Simulation summary

PET-OMat-S+D3(BJ) (machine-learned potential) gives Ga5Al3P3As4Sb (Pm, #6) a formation energy from the elements of -0.3 eV per atom.
HSE06 hybrid DFT gives HgCu2SiS4 (Pc, #7) (remark: without LO-TO splitting) a top zone-centre optical mode of 526 cm-1.